r²SCAN predicts that ScZn11Al (C2/m) has an absolute value of eQV_zz/h at the aluminum nucleus of 1.62 MHz and a maximum aluminum nuclear quadrupole resonance (NQR) frequency of 0.482 MHz. r²SCAN shifted to the HSE06 gap predicts that thallium hexafluoroantimonate (R-3m) has a n$_{⊥c}$ (λ = 589 nm) of 1.59 and a refractive index n in the crystallographic c direction at λ = 589 nm of 1.60. HSE gives In$_{3}$YSe$_{4}$ (R-3m) a computed band gap of 0.41 eV. r²SCAN predicts that MgTiRhZn (P4mm) has an average Bader volume of Mg of 6.0 Å3, an average Bader volume of Ti of 10.1 Å3, an average Bader volume of Rh of 24.8 Å3 and an average Bader volume of Zn of 21.9 Å3. r²SCAN+rVV10 predicts that LaSbSe (Imm2) has an ε′(633 nm) of 2.7 and an Im(ε) at 633 nm of 3.9. r²SCAN gives Al$_{3}$Tm$_{2}$Si$_{2}$ (C2/m) a mean Bader effective charge Q$_{B}$ of Tm of 1.39 e, a mean Bader effective charge Q$_{B}$ of Al of 0.34 e and a mean Bader effective charge Q$_{B}$ of Si of -1.90 e. r²SCAN gives In$_{2}$Ni$_{2}$Ba (C2/m) a volume-normalised absorption cross-section of a small spherical particle in water over 400–700 nm of 24 μm²/μm³ and a volume-normalised absorption cross-section of a small spherical particle in water over 700–1350 nm of 6.5 μm²/μm³. r²SCAN shifted to the HSE06 gap predicts that Na2Sm2Ti3O10 (I4/mmm) (remark: 4f levels left out) has a photon energy hν at the 1 per micron onset of direct absorption of 4.61 eV, a computed offset of the absorption onset above the band gap of 0.96 eV, a photon energy hν at the 10 per micron onset of direct absorption of 5.07 eV, a 589 nm absorption coefficient due to k-conserving transitions of 0.00 per μm and a maximum theoretical PV efficiency for a 0.5-micrometer-thick absorber (direct absorption only) of 0.0 %. r²SCAN predicts that Al$_{5}$GaZn$_{6}$ (Cmmm) has an imaginary part of the interband dielectric function at 3 eV of 9.2 and an imaginary part of the interband dielectric function at 5 eV of 1.3. r²SCAN+rVV10 gives C$_{14}$H$_{7}$N$_{4}$O$_{12}$Rb (P-1) an electron effective mass parallel to the layers of 13 m_e, an electron effective mass for density of states calculations of 9.8 m_e, an effective DOS N$_{c}$ (T = 300 K) of 7.7e+20 per cm³, an energy separation between the two lowest conduction bands of 0.01 eV, a m$_{h}$ of 36 m_e and a hole DOS mass m$_{dh}$ of 14 m_e. r²SCAN gives ReTb$_{2}$B$_{6}$ (Pbam) a bare intraband plasma frequency ħω_p of 2.32 eV, a minimum Drude plasma frequency over polarization directions of 1.30 eV, a lowest-energy plasmon of 19.02 eV, a solar absorptivity of the opaque material of 56 %, a T$_{vis}$ of a 10 nm film of 31 % and a hyperbolic spectral bandwidth Δ(ħω) of 0.00 eV. r²SCAN gives InAu$_{5}$Ca$_{4}$ (P4/mmm) a 11 component of the elastic stiffness tensor in Voigt notation of 81.5 GPa, a 12 component of the elastic stiffness tensor in Voigt notation of 43.7 GPa, a 13 component of the elastic stiffness tensor in Voigt notation of 46.8 GPa, a 33 component of the elastic stiffness tensor in Voigt notation of 85.1 GPa, a 44 component of the elastic stiffness tensor in Voigt notation of 12.0 GPa and a 66 component of the elastic stiffness tensor in Voigt notation of 23.6 GPa. r²SCAN predicts that ScMgAu2Al2 (P-3m1) has a mean atomic volume of 17.8 A^3/atom. r²SCAN predicts that Al$_{2}$Ga$_{2}$Ag (R-3m) has an imaginary part of the interband dielectric function at 3 eV of 7.2 and an imaginary part of the interband dielectric function at 5 eV of 1.4. r²SCAN predicts that PdSrN (P4$_{2}$/mmc) has an average Bader volume of Sr of 17.9 Å3, an average Bader volume of Pd of 24.5 Å3 and an average Bader volume of N of 13.8 Å3. r²SCAN predicts that V$_{3}$TaC (Pnma) has a modulus of rigidity of 137 GPa, a Young modulus of 346 GPa, a Poisson ratio of 0.27, a density of 9.47 g/cm3, a bulk modulus −V(∂P/∂V) of 247 GPa and an A^U of 0.01. r²SCAN predicts that BaSr3Pd (Pm-3m) has a total magnetic moment per atom of 0.07 μB/atom. r²SCAN gives RuScSr$_{2}$O$_{6}$ (C2/m) an electron effective mass for density of states calculations of 1.7 m_e, an effective DOS N$_{c}$ (T = 300 K) of 5.6e+19 per cm³, an energy of the next same-spin conduction band above the lowest conduction band of 0.57 eV, a m$_{h}$ of 2.9 m_e, a hole DOS mass m$_{dh}$ of 4.5 m_e and a VB effective density of states at 300 K of 2.4e+20 per cm³. r²SCAN predicts that GaNi$_{7}$Si$_{2}$ (I4/mmm) has a hyperbolic spectral bandwidth Δ(ħω) of 0.00 eV and an absorptive part ε$_{2}$ of the interband dielectric function averaged from 800 to 2500 nm of 55. r²SCAN+rVV10 gives C8H4BrN2OTl (P21/c) a VB1–VB2 splitting of 0.00 eV. r²SCAN+rVV10 gives C12H11N2O8V (P21/m) a hole effective mass along the a axis of 2.1 m_e and a m$_{h}$* along b of 2.5 m_e. r²SCAN gives Ga$_{3}$CuIr$_{4}$La$_{2}$ (P-4m2) an electronic density of states at the Fermi level N(E$_{F}$) of 0.41 per eV per atom. r²SCAN gives TiIn$_{2}$MgO$_{6}$ (R3) an occupation n_2p per O atom of 5.0 and a DOS-weighted average of E − E$_{VBM}$ over occupied O 2p states of -1.95 eV. r²SCAN gives CoTeSe$_{2}$ (C2/m) an occupation n_4p per Se atom of 4.4 and a barycentre of the filled part of the Se 4p band referenced to the Fermi energy of -4.03 eV. r²SCAN+rVV10 predicts that ZrPa$_{3}$K$_{4}$Te$_{8}$ (R-3m) has an occupation n_3p per K atom of 6.0, a barycentre of the filled part of the K 3p band referenced to the Fermi energy of -15.30 eV, an occupation n_6d per Pa atom of 2.6, an occupation n_5f per Pa atom of 1.9, a barycentre of the filled part of the Pa 5f band referenced to the Fermi energy of -0.73 eV and an occupation n_4d per Zr atom of 3.0. r²SCAN gives Sn$_{2}$Pd$_{3}$Na (P6mm) a hyperbolic spectral bandwidth Δ(ħω) of 0.00 eV and an absorptive part ε$_{2}$ of the interband dielectric function averaged from 800 to 2500 nm of 27. r²SCAN gives RuCoScP$_{2}$ (I-4m2) an absorptive part ε$_{2}$ of the interband dielectric function averaged from 800 to 2500 nm of 30. r²SCAN+rVV10 predicts that C10H6Cl6HgN2 (P-4b2) has an occupation n_1s per H atom of 0.7, a DOS-weighted average of E − E$_{VBM}$ over occupied H 1s states of -6.08 eV, an occupation n_3p per Cl atom of 5.2 and a DOS-weighted average of E − E$_{VBM}$ over occupied Cl 3p states of -2.41 eV. r²SCAN+U predicts that Fe$_{2}$OF$_{2}$ (C2/c) has a CBM effective mass of 0.52 m_e. r²SCAN shifted to the HSE06 gap with spin–orbit coupling gives FrYPo2 (P63/mmc) a computed offset of the absorption onset above the band gap of 0.42 eV, a photon energy hν at the 10 per micron onset of direct absorption of 1.86 eV, a 589 nm absorption coefficient due to k-conserving transitions of 25 per μm and a maximum theoretical PV efficiency for a 0.5-micrometer-thick absorber (direct absorption only) of 20.5 %. r²SCAN+rVV10 gives InBiSe$_{3}$ (R3m) a band gap pressure coefficient of -78.2 meV/GPa, a computed V(dE_g/dV) of 2.44 eV, a computed hydrostatic deformation potential of the lowest direct gap (dE/d ln V) of 2.61 eV and a bulk modulus −V(∂P/∂V) of 31.2 GPa. r²SCAN+U gives Ti$_{2}$LaBaO$_{6}$ (P4/mmm) a net magnetization of 0.093 T and a spin polarization at the Fermi level of 98 %.